Computed values

RPBE ΔSCF on r2SCAN+rVV10 geometries gives a surface Mo atom (bonded to 10 Mo, and to N of the adsorbate; level with the adsorbate-free surface's top heavy atom; one of 3 alike) beside intact adsorbed N2O on pristine molybdenum (110) substrate (coverage 0.89 per nm²) (remark: at best metastable, as a reacted form is lower) a Mo 3d5/2 BE (vs. EF, one-point calibration to experiment) of 227.79 eV and a Mo 3d5/2 core-level shift with respect to the substrate line of -0.11 eV.